According to RPBE//rev-vdW-DF2, the surface reaction cyclo[C(CHC)CHCHCHCH](a) → CHCHCHC(CH)CHC(a) on the Ru(0001) facet has an activation barrier from the adsorbed reactant of 1.00 eV.